Computed values

Task: estimate the r²SCAN result for PtAl7 (space group P-1).
Answer: electron-phonon coupling constant λ 0.452 and electrons' mean free path at 300 K 10.43 nm

Q: What does LDA give for Ga3AlPAs3 (space group Pmm2) (+1% biaxial strain in the (001) plane)?
A: The computed band gap is 0.95 eV.

Q: What does vdW-DF2 give for MgLaNi4 (space group F-43m)?
A: The density of states within about 0.2 eV of the Fermi level is 0.968 states/eV per atom.

Task: estimate the GGA-PBEsol result for Ag3BiS2Te2 (space group C2) (remark: without LO-TO splitting).
Answer: highest zone-center phonon frequency 263 cm-1

Q: What does HSE give for CdGaSbSe (space group R3m) (-2% biaxial strain in the (0001) plane)?
A: The strain normal to the (0001) plane is 1.185 %.

Task: estimate the LDA result for TiNi4Pt (space group F-43m) (remark: doubtful: it includes the strain energy of another functional's geometry).
Answer: formation energy -0.42 eV/atom

Task: estimate the GGA-PBEsol result for Cs2SnBrCl3I2 (space group Fmm2) (biaxially strained by +1% in the (100) plane).
Answer: computed smallest direct gap 0.941 eV

Task: estimate the HSEsol result for NiSiP (space group F-43m).
Answer: density of states within about 0.2 eV of the Fermi level 0.388 states/eV per atom and mean Fermi velocity 7.874 10⁵ m/s